Computed values

r²SCAN predicts that tetragonal NbNi5Zn4 (space group P4/mmm) has a mean Bader charge (Nb) of 0.84 e, a mean Bader charge (Ni) of -0.34 e and a mean Bader charge (Zn) of 0.22 e.